{"formula": "Mo3Sb2O12", "sg": "Pbcn", "xc": "r²SCAN", "density [g/cm³]": 3.97, "energy above competing phases [meV/atom]": 60, "cohesive energy [eV/atom]": 5.14}
{"formula": "Ag11ScRuO4(PO4)3", "sg": "P1", "xc": "r²SCAN", "density [g/cm³]": 6.20, "energy above competing phases [meV/atom]": 109, "cohesive energy [eV/atom]": 4.29}
{"formula": "K2CuNbOTe3", "sg": "P21/c", "xc": "r²SCAN", "density [g/cm³]": 4.20, "energy above competing phases [meV/atom]": 33, "cohesive energy [eV/atom]": 3.86}
{"formula": "Sr21B6N20", "sg": "P1", "xc": "r²SCAN", "density [g/cm³]": 4.22, "energy above competing phases [meV/atom]": 34, "cohesive energy [eV/atom]": 4.66}
{"formula": "GaTaN2", "sg": "P63/mmc", "xc": "r²SCAN", "density [g/cm³]": 11.57, "energy above competing phases [meV/atom]": 303, "cohesive energy [eV/atom]": 5.76}
{"formula": "Ca7Ge2S6", "sg": "R-3m", "xc": "r²SCAN", "density [g/cm³]": 2.94, "energy above competing phases [meV/atom]": 28, "cohesive energy [eV/atom]": 4.72}
{"formula": "Ca8Gd15AuO32", "sg": "C2/m", "xc": "r²SCAN", "density [g/cm³]": 6.19, "energy above competing phases [meV/atom]": 93, "cohesive energy [eV/atom]": 6.40}
{"formula": "Hf13C8P3S3", "sg": "P3m1", "xc": "r²SCAN", "density [g/cm³]": 10.62, "energy above competing phases [meV/atom]": 35, "cohesive energy [eV/atom]": 7.30, "states at Fermi level [per eV per atom]": 0.22}